Simulation summary

HSE06 + Boltzmann transport with a constant mean free path predicts that Lu7Pd2Te2 [Imm2] (r2SCAN structure, axes a < c < b) (remark: the same calculation in r2SCAN missed its lab check; so anisotropic that a polycrystal's value can lie far from the mean) has a n$_{H}$(295 K) from the magnitude of the mean Hall coefficient of 1.84 ×10²² cm⁻³ and a carrier Hall mobility normalised to a mean free path of 1 nm at 295 K of 1.18 cm2/V·s.

PBEsol ΔSCF on r2SCAN+rVV10 geometries predicts that a C atom (bonded to 2 H, N and C) of intact adsorbed (3-aminopropyl)triethoxysilane on dried amorphous SiO$_{2}$ substrate with exposed, strained silicon sites and 1.4 × 10¹⁴ free OH groups per cm² (coverage 0.69 × 10¹⁴ cm⁻²) (remark: its lab check passed, but had no case like this; one small patch, and a learned potential made the glass; the surface is metastable, as it has a lower form) has a C 1s binding energy (referenced to the vacuum level of the adsorbate-free surface, calibrated to one measured line) of 292.32 eV.

r2SCAN + transition-state theory with a kT/h prefactor gives a near-interface Ge dangling bond with two O and one Ge back-bonds at GeO$_{2}$ on Ge(001) (model 2) (1.1 Å into the amorphous GeO2 from interface 1, total charge 0, reaction: Ge-H → H in one of that atom's back bonds) (remark: one path at one site in one model; the bonds that change differ from those named; not checked against measurements) a decadic logarithm of the forward rate constant in 1/s, corrected for zero-point energy, at 125 °C of -7.6, a decadic logarithm of the forward rate constant in 1/s, corrected for zero-point energy, at 400 °C of 1.0, a decadic logarithm of the ZPVE-corrected rate constant of the reverse reaction in s⁻¹ at 125 °C of 1.6 and a decadic logarithm of the ZPVE-corrected rate constant of the reverse reaction in s⁻¹ at 400 °C of 6.4.

r2SCAN+rVV10 gives the reaction PH3(g) + Cl* → PH2* + HCl(g) (exchange with a surface group; the two bonds swap partners) at a surface Ge atom on chlorine-terminated Ge(110) surface (in-plane supercell area 1.36 nm²) (remark: includes the strain of a crowded layer) a TS distance between the P and Ge atoms that become bonded of 2.36 angstrom, a TS distance between the H and Cl atoms that become bonded of 1.37 angstrom, a transition-state interatomic distance of the P–H bond broken in the reaction of 1.87 angstrom, a transition-state interatomic distance of the Ge–Cl bond broken in the reaction of 3.30 angstrom and a lower bound on the TS imaginary frequency of 104 1/cm.